| Crystal | Space group | Case | Functional | Remark | Result | observed |
|---|---|---|---|---|---|---|
| Ti4AlC2S | P-6m2, hexagonal | - | r2SCAN+rVV10 | - | density of states N(E) averaged over approximately E_F ± 0.2 eV 0.269 states/eV per atom | - |
| TiMnFe2Ir2Al2 | P-4m2, tetragonal | - | SevenNet-l3i5 (machine-learned potential) | - | lowest optical-branch frequency at the BZ center (negative for an imaginary mode) 89.14 cm^-1 | - |
| Cu2SiSe3 | Cc, monoclinic | +0.75% biaxial strain parallel to (010) | DFT (PBEsol) | - | atomic volume 21 Å^3/atom | - |
| Cd5Mg2Te7 | R3m, rhombohedral | - | DFT (r2SCAN) | - | m_h* (harmonic average over directions) 0.306 m_0 | - |
| Pb2Zn4SSe5 | Cm, monoclinic | - | hybrid DFT (HSE06) | - | formation energy from the elements -0.7 eV per atom | - |
| Cs4Au2PBi | Amm2, orthorhombic | - | HSEsol | - | computed E_gap 1.5 eV | - |
| Zr3HfCN3 | P4/mmm | - | DFT (r2SCAN) | - | formation energy from the elements -1.8 eV per atom | - |
| TiC | P6_3/mmc, hexagonal | - | WC | - | formation energy from the elements -0.5 eV per atom | TiC (NaCl type, Fm-3m): formation enthalpy = -183.8 kJ/mol |
| NaRa2ReO6 | Fm-3m, cubic | - | DFT (PBEsol) | doubtful | m_h* (harmonic average over directions) 4.419 m_0 | - |
| Sc6Si2BC | C2/m | - | DFT (PBEsol) | - | formation energy from the elements -0.6 eV per atom | - |
| CsCl-type ZnO | - | - | optPBE-vdW | - | density of states N(E) averaged over approximately E_F ± 0.2 eV 0.375 states/eV per atom; mean Fermi velocity ⟨v_F⟩ 1.444 10⁵ m/s | - |
| MgLuNi4 | F-43m | - | PET-OMat-S (machine-learned potential) | - | polycrystalline shear modulus in the Voigt-Reuss-Hill approximation 64.82 GPa; Hill-averaged Young's modulus 167.2 GPa; elastic constant C11 199.7 GPa; elastic constant C12 98.71 GPa; elastic constant C44 76.60 GPa; isotropic Poisson ratio (VRH) 0.289 | - |